Calculated properties

lithium niobite (LiNbO₂), (10-11) facet, a half layer of Li termination above Nb / r2SCAN / Li surface-atom displacement along the outward normal, referenced to the slab center -0.40 Å
SmPt₄In in F-43m, (100) facet, a half layer of Sm termination above 2 Pt / r2SCAN / Sm surface-atom displacement along the outward normal, referenced to the slab center -0.40 Å
C₈H₁₁NO₇ in P-1, (01-1) facet, H termination above O, a half layer of H, a half layer of H, H, NHO, H₂O and H₃O / r2SCAN+rVV10 / H surface-atom displacement along the outward normal, referenced to the slab center -0.89 Å
D019 Ti3Ga in P63/mmc, (10-10) surface, ending in TiGa over 2 Ti / r2SCAN / Ga surface-atom displacement along the outward normal, referenced to the slab center -0.05 Å / Ti surface-atom displacement along the outward normal, referenced to the slab center 0.03 Å
TbAuIn in P-62m, (10-10) facet, a half layer of TbAuIn termination above In / r2SCAN / Au surface-atom displacement along the outward normal, referenced to the slab center -0.24 Å / In surface-atom displacement along the outward normal, referenced to the slab center 0.36 Å / Tb surface-atom displacement along the outward normal, referenced to the slab center -0.30 Å
ThRh4B4 in P42/nmc, (101) surface, ending in half a plane of Th2B2 over Rh / r2SCAN / Th surface-atom displacement along the outward normal, referenced to the slab center -0.17 Å / B surface-atom displacement along the outward normal, referenced to the slab center -0.34 Å
YCrO₃ in Pnma, (001) facet, 2 O termination above O / r2SCAN+U / O surface-atom displacement along the outward normal, referenced to the slab center -0.19 Å
C49 HfGe₂, (001) facet, HfGe₂ termination above HfGe₂ / r2SCAN / Hf surface-atom displacement along the outward normal, referenced to the slab center -0.17 Å / Ge surface-atom displacement along the outward normal, referenced to the slab center 0.08 Å
Na₂Pd₃O₄ in Immm, (011) facet, Pd termination above O / r2SCAN / Pd surface-atom displacement along the outward normal, referenced to the slab center -0.19 Å
LaAg8Al4 in I4/mmm, (110) surface, ending in half a plane of Al over 2 Ag / r2SCAN / Al surface-atom displacement along the outward normal, referenced to the slab center -0.03 Å
BiIn₂S₄ in P4/nnc, (110) facet, a half layer of Bi termination above S / r2SCAN+rVV10 / Bi surface-atom displacement along the outward normal, referenced to the slab center -0.36 Å
EuSi₆ in Cmcm, (110) facet, 2 Si termination above 2 Si and Eu / r2SCAN / Si surface-atom displacement along the outward normal, referenced to the slab center -0.47 Å